DFT results

crystal; system; theory; average H–Zr bond length over 2 bonds to the defect H [angstrom]
m-ZrO₂; interstitial hydrogen atom next to a hafnium-on-zirconium substitution, charge state -1, C1 symmetry; RPBE at r2SCAN's lattice; 2.007